First-principles data

CaSnAs2O8 in No. 12, neutral Ca vacancy (V_Ca), 48-atom cell by HSE → theoretical maximum gap around the Fermi energy 2.452 eV, theoretical energy gap between occupied and unoccupied states 1.914 eV, cell spin magnetic moment 2 μ_B, largest local magnetic moment (spin contribution) 0.733 μ_B
K4IrO4 in No. 12 by HISS → theoretical maximum gap around the Fermi energy 3.197 eV, theoretical energy gap between occupied and unoccupied states 3.197 eV, largest local magnetic moment (spin contribution) 1.528 μ_B
polonium(IV) oxide in No. 225, Bi substituting for Po (Bi_Po), 1 in 16 by r²SCAN → theoretical maximum gap around the Fermi energy 1.510 eV, theoretical energy gap between occupied and unoccupied states 0.000 eV
U3H2O10 in No. 2, N substituting for O (N_O) (site 5 of 5), 1 in 20 by r²SCAN (remark: doubtful) → theoretical maximum gap around the Fermi energy 1.085 eV